Simulation summary

| formula | case | functional | remark | total electron-impact ionization cross section at 10 eV [Å²] | total electron-impact ionization cross section at 12 eV [Å²] | total electron-impact ionization cross section at 15 eV [Å²] | total electron-impact ionization cross section at 20 eV [Å²] | total electron-impact ionization cross section at 30 eV [Å²] | total electron-impact ionization cross section at 50 eV [Å²] |
|---|---|---|---|---|---|---|---|---|---|
| gaseous AsMe2 | name: dimethylarsenic | binary-encounter-Bethe (BEB) theory on G0W0 levels//ωB97X-D3(BJ) | not checked against measurements | 0.364 | 1.09 | 2.37 | 4.99 | 8.42 | 10.7 |
| gaseous SiHClI2 | name: chlorodiiodosilane | binary-encounter-Bethe (BEB) theory on G0W0 levels//ωB97X-D3(BJ) | not checked against measurements | 0.0163 | 1.30 | 4.33 | 8.88 | 14.3 | 17.5 |